Calculations on P63/mmc CrSb(0001) on I-42d AgGaTe2(110) with r2SCAN+rVV10 (remark: this method failed a lab check: work of separation) yield an interface separation energy of 1.49 J/m2.

With r2SCAN+rVV10, we obtain for a cubic Ir(111)/trigonal SrZn$_2$As$_2$(0001) stack (remark: this method failed a lab check: work of separation) an interface separation energy of 2.21 J/m2.